compound, space group, functional, result
Y2RhGa6, P-3m1, r²SCAN, quadrupole coupling size (Ga) 18.6 MHz; highest NQR line (Ga) 10.1 MHz
Ca4MgZnIn2, R-3m, r²SCAN, mean Bader basin volume (Ca) 16.0 Å³; mean Bader basin volume (Mg) 25.2 Å³; mean Bader basin volume (Zn) 34.3 Å³; mean Bader basin volume (In) 49.1 Å³